Simulation summary

We ran MACE-MPA-0 (machine-learned potential) on TaTi2O6 (space group P-31m) (P-31m configuration, 33% heteroatomic pairs) and found that its shear modulus (VRH average) is 57.77 GPa, its isotropic Young's modulus in the Voigt–Reuss–Hill (VRH) scheme is 150.6 GPa, its elastic constant C11 is 256.4 GPa, its elastic constant C12 is 96.73 GPa, its elastic constant C13 is 72.58 GPa and its elastic constant C33 is 177.1 GPa. When Hf2TaPdSi4 (space group Pmm2) is calculated with MACE-MPA-0 (machine-learned potential), the ΔH_f is -0.34 eV/atom.